monoclinic InGa3As3N (Pm) by DFT-LDA (remark: doubtful: it includes the strain energy of another functional's geometry) -> ΔE_mix vs. Pm InGa3As4 and Pm InGa3N4 84.12 meV/atom